Calculated properties

When Ba4Y2ScInSe10 (#8) is calculated with PET-MAD-S 1.6 (machine-learned potential), the average volume per atom is 29.9 Å³ per atom.